## AlGaO3/GaAs
DFT (r2SCAN) results
remark: a learned potential made the glass; this method failed its lab check
insulator density: 3.887 g/cm³
insulator's optical permittivity: 2.937

## Zr0.8Sc0.2O1.9/Ge
DFT (r2SCAN) results
remark: a learned potential made the glass; this method failed its lab check
insulator density: 4.965 g/cm³
insulator's optical permittivity: 4.429

## amorphous Ti0.6Sc0.4O1.8 on InAs
DFT (r2SCAN) results
remark: a learned potential made the glass; this method failed its lab check
insulator density: 3.397 g/cm³
insulator's optical permittivity: 4.338

## amorphous Zr0.6Al0.4O1.31N0.33 on GaN
DFT (r2SCAN) results
remark: a learned potential made the glass
insulator density: 4.413 g/cm³
insulator's optical permittivity: 4.177

## Ho0.7Al0.3O1.5/GaN
DFT (r2SCAN) results
remark: a learned potential made the glass
insulator density: 7.205 g/cm³
insulator's optical permittivity: 3.499

## Ga0.8Nd0.2O1.5/monolayer WSe2
DFT (r2SCAN) results
remark: a learned potential made the glass; this method failed its lab check
insulator density: 5.314 g/cm³
insulator's optical permittivity: 3.449

## Dy0.8Mg0.2O1.4/GaN
DFT (r2SCAN) results
remark: a learned potential made the glass
insulator density: 7.581 g/cm³
insulator's optical permittivity: 3.740

## Hf0.8La0.2O1.9/Si
DFT (r2SCAN) results
remark: a learned potential made the glass; this method failed its lab check
insulator density: 8.178 g/cm³
insulator's optical permittivity: 4.008

## amorphous Ga1O1.29N0.14 on GaAs
DFT (r2SCAN) results
remark: a learned potential made the glass; this method failed its lab check
insulator density: 5.039 g/cm³
insulator's optical permittivity: 3.616

## amorphous Hf0.6Si0.4O2 on monolayer WSe2
DFT (r2SCAN) results
remark: a learned potential made the glass; this method failed its lab check
insulator density: 5.675 g/cm³
insulator's optical permittivity: 3.046

## Hf0.6Tb0.4O1.8/monolayer WSe2
DFT (r2SCAN) results
remark: a learned potential made the glass; this method failed its lab check
insulator density: 8.570 g/cm³
insulator's optical permittivity: 3.977

## amorphous Si0.6B0.4O1.8 on monolayer WS2
DFT (r2SCAN) results
remark: a learned potential made the glass; this method failed its lab check
insulator density: 1.946 g/cm³
insulator's optical permittivity: 2.038

## Ta0.8Nb0.2O2.5/GaN
DFT (r2SCAN) results
remark: a learned potential made the glass
insulator density: 5.983 g/cm³
insulator's optical permittivity: 3.816

## SiO2/InAlAs2
DFT (r2SCAN) results
remark: a learned potential made the glass; this method failed its lab check
insulator density: 2.308 g/cm³
insulator's optical permittivity: 2.179

## Ga0.7Zr0.3O1.65/4H-SiC
DFT (r2SCAN) results
remark: a learned potential made the glass
insulator density: 5.036 g/cm³
insulator's optical permittivity: 3.700

## HfZnO3/Si
DFT (r2SCAN) results
remark: a learned potential made the glass; this method failed its lab check
insulator density: 7.639 g/cm³
insulator's optical permittivity: 3.989

## Ta0.9Sr0.1O2.35/GaN
DFT (r2SCAN) results
remark: a learned potential made the glass
insulator density: 6.821 g/cm³
insulator's optical permittivity: 3.843

## Ge0.8Si0.2O2/GaN
DFT (r2SCAN) results
remark: a learned potential made the glass
insulator density: 3.312 g/cm³
insulator's optical permittivity: 2.446

## amorphous Si0.7Y0.3O1.13N0.48 on GaN
DFT (r2SCAN) results
remark: a learned potential made the glass
insulator density: 3.370 g/cm³
insulator's optical permittivity: 3.157

## amorphous AlSmO3 on GaN
DFT (r2SCAN) results
remark: a learned potential made the glass
insulator density: 5.323 g/cm³
insulator's optical permittivity: 3.332

## amorphous B0.6Ti0.4O1.46N0.16 on InP
DFT (r2SCAN) results
remark: a learned potential made the glass; this method failed its lab check
insulator density: 2.364 g/cm³
insulator's optical permittivity: 3.207

## Hf0.7Al0.3O1.85/monolayer MoS2
DFT (r2SCAN) results
remark: a learned potential made the glass; this method failed its lab check
insulator density: 7.587 g/cm³
insulator's optical permittivity: 3.760

## amorphous Dy0.7Zr0.3O1.41N0.16 on InSb
DFT (r2SCAN) results
remark: a learned potential made the glass; this method failed its lab check
insulator density: 7.318 g/cm³
insulator's optical permittivity: 4.230

## Si0.6Y0.4O1.8/monolayer MoSe2
DFT (r2SCAN) results
remark: a learned potential made the glass; this method failed its lab check
insulator density: 3.371 g/cm³
insulator's optical permittivity: 2.728

## SiO1.45N0.36/In2AsP
DFT (r2SCAN) results
remark: a learned potential made the glass; this method failed its lab check
insulator density: 2.407 g/cm³
insulator's optical permittivity: 2.474

## Si0.5Sm0.5O1.27N0.32/GaN
DFT (r2SCAN) results
remark: a learned potential made the glass
insulator density: 5.088 g/cm³
insulator's optical permittivity: 3.436

## Mg0.8P0.2O1.3/InAs
DFT (r2SCAN) results
remark: a learned potential made the glass; this method failed its lab check
insulator density: 2.751 g/cm³
insulator's optical permittivity: 2.558

## amorphous Ba0.7Ti0.3O1.3 on 4H-SiC
DFT (r2SCAN) results
remark: a learned potential made the glass
insulator density: 4.546 g/cm³
insulator's optical permittivity: 3.305

## Hf0.8Nb0.2O1.8N0.2/4H-SiC
DFT (r2SCAN) results
remark: a learned potential made the glass
insulator density: 7.946 g/cm³
insulator's optical permittivity: 4.475

## Ga0.5La0.5O1.09N0.27/4H-SiC
DFT (r2SCAN) results
remark: a learned potential made the glass
insulator density: 5.726 g/cm³
insulator's optical permittivity: 4.220

## Zr0.6Si0.4O1.71N0.19/GaN
DFT (r2SCAN) results
remark: a learned potential made the glass
insulator density: 3.962 g/cm³
insulator's optical permittivity: 3.604

## Si0.6Hf0.4O2/4H-SiC
DFT (r2SCAN) results
remark: a learned potential made the glass
insulator density: 4.301 g/cm³
insulator's optical permittivity: 2.578